Compound & System & Functional & Remark & Core-level Pt 4f7/2 binding energy (from the Fermi level, calibrated to one measured line) [eV] & Core-level Pt 4f7/2 binding-energy shift (relative to the substrate's own line) [eV] & Initial-state part of the Pt 4f7/2 shift (relative to the substrate's own line) [eV] & Final-state (screening) part of the Pt 4f7/2 shift (relative to the substrate's own line) [eV] \\
\hline
bare Pt(111) surface & surface Pt atom (bonded to 2 H and 9 Pt; 0.1 Å above the adsorbate-free surface's top heavy atom) beside the adsorbed product of the step H2 → H* + H* (H2 dissociates at a bond to H), adsorbed at a surface density of 0.94 × 10¹⁴ per cm² & r2SCAN ΔSCF on r2SCAN+rVV10 geometries & the program warned about the relaxation's electronic state; the product may have lower forms & 70.99 & -0.08 & -0.37 & 0.29 \\